crystal & symmetry & case & theory & remark & result \\
\hline
gas-phase reaction Hf(CH3O)(MeCp)2(CH3) + cyclo[NHSiH2NHSiH2] → Hf(NHSiH2NHSiH2(cyclo[C(CH3)CHCHCHCH]))(CH3O)(MeCp)(CH3) & - & second reactant: a molecular model of a silazane ring of two Si; surface modeled: silicon nitride & ωB97X-D3(BJ) & the new group bends back onto the metal, which a surface may not allow; a structure keeps a stray imaginary mode & reaction entropy at 298 K and 1 bar -171.3 J/(mol K); zero-point contribution to the reaction enthalpy 2.0 kJ/mol \\
aluminum nitride (AlN) & - & Sb(N), charge +2, spin 1, about Cs symmetry, nucleus: Al with 4 N at 1.87 to 2.04 Å, 1 Sb at 2.56 Å and 3 Al at 2.57 to 2.58 Å, 2.56 Å from the atom with the most spin & PBEsol on HSE06 geometries & the isotropic part lacks core polarization & isotropic ²⁷Al hyperfine coupling a -8.49 MHz; axial ²⁷Al hyperfine coupling b (A∥ = a + 2b) 2.48 MHz \\
polar o-ZrO2 with 6.25% of the cations replaced by Ga and 1.56% of the O sites left vacant as compensation & - & (001) film at +1% biaxial strain, one quasi-random Zr30Ga2O63 cell, lowest unconstrained path found for polarization reversal in 32 formula units & HSE06 on r²SCAN+rVV10 geometries & not checked against measurements; the path passes a structure below both polar states & switching barrier 13.9 meV per formula unit \\
CH3OH* dissociation into CH3O* + H* on the Rh(111) surface at an acac coverage of 1.9 nm⁻² & - & 1.57 nm² cell, acac: acetylacetonate & optB88-vdW//rev-vdW-DF2 & not checked against measurements & reaction energy (each species adsorbed separately) 0.22 eV \\
reaction Hf(NH2)CpCl3* → HfCp(NH)Cl3* + H* on Hf/N-terminated HfN(100) & - & - & rev-vdW-DF2 & - & N-H distance in the transition state (breaking bond) 1.40 Å; magnitude of the transition state's imaginary frequency (rigid slab) 1397 cm-1; net Bader charge on the adsorbate in the transition state -0.99 e; zero-point correction to the forward barrier -0.14 eV \\
unpassivated, adsorbate-free Ge(001) surface, 2×1 & - & reaction GeH3SiH3(g) → GeH3* + SiH3* (dissociative adsorption; the two halves go to facing atoms of two dimer rows) at whichever two nearby dimer atoms give the lowest path (bare Ge and bare Ge), 2.56 nm² cell & HSE06-D3(BJ)//r²SCAN+rVV10 & r2SCAN+rVV10 missed its lab check on barriers & activation barrier (from the adsorbed state) 0.54 eV; transition-state energy (relative to the separated reactants) -0.24 eV; reverse barrier 1.43 eV; overall barrier (largest rise from any state to a later one) 0.54 eV \\
rocksalt ZrN & Fm-3m & Li(Zr) & RPBE & not checked against measurements & isotropic principal value of the elastic dipole (positive if it expands the crystal) -4.9 eV \\
amorphous Ga-Zn oxide (Ga:Zn = 1:2) & - & Ga atom (bonded to 4 O at 1.81 to 1.90 Å), defect-free, quenched sample 4 & r²SCAN with semicore states & such values missed their lab check; a learned potential made the glass & quadrupole coupling C_Q of ⁷¹Ga 20.3 MHz \\
clean RuAl(110) & - & ordered monolayer of the carboxylic acid C12H22O2 (R-COOH → RCOO* + ½ H2, R = undec-10-enyl), 3.19 molecules per nm², 2 per cell & r²SCAN+rVV10 on rev-vdW-DF2 geometries & this kind of calculation missed its lab check; r2SCAN+rVV10's magnetism here may be an artefact; such changes were mostly too negative & change in work function on coating -0.81 eV \\
amorphous In-Ga-Zn oxide (In:Ga:Zn = 4:1:1) & - & Zn atom (bonded to 4 O; 2.36 Å from the defect) at interstitial H (charge -1; as a hydroxyl; nearest metals Zn at 2.4 Å, In at 2.7 Å, In at 3.1 Å, Ga at 3.1 Å and Ga at 3.2 Å) & r2SCAN & not checked against measurements; a learned potential made the glass; it may ionize in a larger cell; metals trap two of the electrons, and in HSE06 such forms are almost never as stable as charge +1; includes a lasting rearrangement of the glass; without the cell's charged background, about 0.2 eV higher per unit of positive charge; with the core hole its sign may differ & initial-state Zn 1s binding-energy shift (relative to its element's mean in the defect-free film) -0.09 eV; initial-state Zn 1s binding-energy shift (relative to the same atom without the defect) 0.23 eV \\
regular Si-Si bond with added NH near the interface of SiO2 on Si(001) & - & 0.2 Å into the amorphous SiO2 from interface 2 & TASK & one site in one model; one charge is only metastable; a lower structure may be missing; the same calculation in HSE06 missed its lab check & transition level above valence band of Si (+2/+1) -0.35 eV; transition level above valence band of Si (+2/0) -1.09 eV; transition level above valence band of Si (+1/0) -1.83 eV \\
reaction Si3H8* → SiH3SiH2SiH2* + H* on Si-terminated C54-TiSi2(111) precovered with 3.9 (Cp) per nm² & - & 1.82 nm² cell & harmonic transition-state theory on optB88-vdW//rev-vdW-DF2 & the same calculation in rev-vdW-DF2 missed its lab check on clean surfaces' barriers; it may split as it lands; the layer has a lower arrangement that the search missed; the barrier may be too high, as the path starts above the reactants' lowest state; the barrier may be too low, as DFT didn't follow the whole path & log10 of the forward rate constant in s⁻¹ (200 °C) -6.7; log10 of the forward rate constant in s⁻¹ (300 °C) -3.5; log10 of the forward rate constant in s⁻¹ (400 °C) -1.2 \\
HfSiO4 & I41/amd & Co on Hf's site, charge -2, spin 3/2, about Cs symmetry, nucleus: Co with 6 O at 2.05 to 2.33 Å, part of the defect and with the most spin & HSE06 & not checked against measurements & quadrupole coupling eQVzz/h of ⁵⁹Co -75.0 MHz; field-gradient asymmetry η 0.61 \\
pristine InAs(110) & - & surface In atom (bonded to 3 As, and to C of the adsorbate; 0.1 Å below the adsorbate-free surface's top heavy atom) beside the adsorbed product of the step AlMe3 → AlMe2* + Me*, coverage 0.64 per nm² & HSE06 ΔSCF on r²SCAN+rVV10 geometries & its lab check passed, but had no case like this; the product may have lower forms & core-level In 3d5/2 binding-energy shift (relative to the substrate's own line) -0.26 eV \\
W occupying a Si site at the coincidence-site-lattice Σ5 (310)[001] symmetric tilt boundary in fluorite NiSi2 & - & one solute atom per 0.92 nm² & RPBE & not checked against measurements; may depend strongly on the coverage; the fracture surfaces are metastable; the cut leaves faces that lie above the crystal's plain ones & Rice-Wang change in the work of separation per solute atom (negative if embrittling) (solute at its most stable site on either fracture surface) 0.62 eV \\
hydroxylated α-Al2O3(0001) slab carrying 15.3 bridging OH groups per square nanometer of surface & - & C atom (in a molecule with no bond to the surface; bonded to 2 C and Si) of intact adsorbed SiPh(OMe)3, coverage 0.73 per nm² & r²SCAN ΔSCF on r²SCAN+rVV10 geometries & not checked against measurements & core-level C 1s binding-energy shift (relative to C bonded to 2 C and Si in gaseous SiPh(OMe)3) -0.31 eV; initial-state part of the C 1s shift (relative to C bonded to 2 C and Si in gaseous SiPh(OMe)3) 0.42 eV; final-state (screening) part of the C 1s shift (relative to C bonded to 2 C and Si in gaseous SiPh(OMe)3) -0.73 eV \\
near-interfacial C-site Si in the SiO2/4H-SiC(1-100) system & - & 5.6 Å into the 4H-SiC from interface 2, at a site bonded to 4 Si & TASK & one site in one model; the same calculation in HSE06 missed its lab check & effective correlation energy U (charge +1) 0.48 eV \\
clean Si0.5Ge0.5(001)-(2×1), coherently strained to the Si lattice constant (−2.0%) & - & reaction N (adatom) + Si (top layer) → N (top layer) + Si (adatom) (an adatom's exchange into the top layer), 2.36 nm² cell & transition-state theory on rev-vdW-DF2//r²SCAN+rVV10 & not checked against measurements; a bare dimer is flat rather than buckled in some state; may be too high, as neighbouring dimers tilt alike at a saddle; one random arrangement of the alloy & log10 of the rate constant of crossing the barrier in s⁻¹ (from an intermediate, 400 °C) 5.8; log10 of the rate constant of crossing the barrier in s⁻¹ (from an intermediate, 600 °C) 7.5; log10 of the rate constant of crossing the barrier in s⁻¹ (from an intermediate, 800 °C) 8.6; log10 of the rate constant of crossing the barrier in s⁻¹ (from an intermediate, 1000 °C) 9.4 \\
F/Si0.5Ge0.5(100)-(2×1) at a coverage of one F on each dimer atom & - & etch step F2(g) → F (on a further Si and a further Ge) + F (on a further Si), with the surface's Si-Ge parted (the first reaction of F2 near the Si-Ge dimer bond of (*GeF)(*Si)2SiF), near the site: one Ge that starts bonded to F at 1.75, Si at 2.40, Si at 2.47 and Ge at 2.44 Å, 1.22 nm² cell & HSE06-D3(BJ)//r²SCAN+rVV10 & r2SCAN+rVV10 missed its lab check on barriers; another bond may react more easily; one random arrangement of the alloy & activation barrier (from the adsorbed state) 0.14 eV; transition-state energy (relative to the separated reactants) 0.16 eV; reverse barrier 5.48 eV; overall barrier (largest rise from any state to a later one) 0.16 eV \\
rearranged form of amorphous Si3N4 with NH2 and NH & - & one impact of a neutral 35 eV Ar atom, incident along the normal, on a line that passes 1.12 Å from N 4.2 Å below the top and 0.41 Å from Si 5.2 Å below the top, slab at 0 K, at the moment of the greatest force on the projectile & PBEsol on r²SCAN geometries & not checked against measurements; one trajectory, not a mean; a learned potential made the glass & potential energy (relative to the slab at rest and the projectile far away) 13.59 eV \\
WC & P-6m2 & free-standing 1.28 nm thick (0001) film, 9 atomic layers, both faces W-terminated, with 6.8 F atoms/nm² adsorbed in an ordered layer on the top face, 300 K, current along [1-100] & RPBE on rescaled r²SCAN geometries & not checked against measurements & ballistic conductance per width 5.85 G₀/nm; ballistic conductance per cross-sectional area 0.352 ×10¹⁵ S/m²; ratio to the bulk's ballistic conductance per area 1.28; ratio to the bulk's conductivity (at the same constant relaxation time) 1.14; ratio to the clean film's ballistic conductance (along the same crystal direction) 0.879 \\
gaseous WCl5 & - & name: tungsten pentachloride & binary-encounter-Bethe (BEB) theory on G0W0 levels//ωB97X-D3(BJ) & not checked against measurements & peak total electron-impact ionization cross section 21.8 Å²; electron energy at the peak of the ionization cross section 68 eV \\
Nb & - & Mo(Nb) & PBEsol & this method makes the host too soft in shear; a doubtful electronic state; this method missed its lab check & change in formation energy at a hydrostatic volume change of -1.5% -44 meV; change in formation energy at a hydrostatic volume change of +1.5% 44 meV; change in formation energy at -2% biaxial strain in the (110) plane -26 meV; change in formation energy at +2% biaxial strain in the (110) plane 31 meV; change in formation energy at -1% strain under uniaxial stress along [100] -9 meV; change in formation energy at +1% strain under uniaxial stress along [100] 9 meV \\
the gas-phase abstraction Nb(CH3)3Cl2 + Cl → Nb(CH2)(CH3)2Cl2 + HCl & - & - & transition-state theory with Eckart tunneling on r²SCAN-D4//ωB97X-D3(BJ) & not checked against measurements & log10 of the rate constant in cm³ molecule⁻¹ s⁻¹ (100 °C, high-pressure limit) -9.4; log10 of the rate constant in cm³ molecule⁻¹ s⁻¹ (200 °C, high-pressure limit) -9.3; log10 of the rate constant in cm³ molecule⁻¹ s⁻¹ (300 °C, high-pressure limit) -9.3; log10 of the rate constant in cm³ molecule⁻¹ s⁻¹ (400 °C, high-pressure limit) -9.3 \\